Computed values

| crystal | space group | theory | result |
|---|---|---|---|
| monoclinic Ga₂TeSeS | Cc, #9 | r²SCAN+rVV10 | 4s orbital population per Ga atom (occupied states) 1.1; centroid of the occupied Ga 4s PDOS (E_VBM = 0) -7.47 eV; 4p orbital population per Ga atom (occupied states) 1.8; 5s orbital population per Te atom (occupied states) 1.7; centroid of the occupied Te 5s PDOS (E_VBM = 0) -11.04 eV; 5p orbital population per Te atom (occupied states) 4.1 |
| tetragonal InNi₂FeN | P4/mmm, #123 | r2SCAN | 5p orbital population per In atom (occupied states) 2.4; centroid of the occupied In 5p PDOS (E_F = 0) -4.01 eV; 2p orbital population per N atom (occupied states) 4.3; centroid of the occupied N 2p PDOS (E_F = 0) -6.55 eV |
| hexagonal MoNbSe₄ | P-6m2, #187 | r²SCAN+rVV10 | 4d orbital population per Nb atom (occupied states) 4.1; centroid of the occupied Nb 4d PDOS (E_F = 0) -2.91 eV; 4d orbital population per Mo atom (occupied states) 5.2; centroid of the occupied Mo 4d PDOS (E_F = 0) -2.87 eV; 4p orbital population per Se atom (occupied states) 4.2; centroid of the occupied Se 4p PDOS (E_F = 0) -3.20 eV |
| monoclinic C₆H₉N₃O₅S | Cc, #9 | r²SCAN+rVV10 | 2p orbital population per C atom (occupied states) 2.9; centroid of the occupied C 2p PDOS (E_VBM = 0) -4.30 eV; 1s orbital population per H atom (occupied states) 0.6; centroid of the occupied H 1s PDOS (E_VBM = 0) -6.36 eV; 2p orbital population per O atom (occupied states) 4.6; centroid of the occupied O 2p PDOS (E_VBM = 0) -3.01 eV |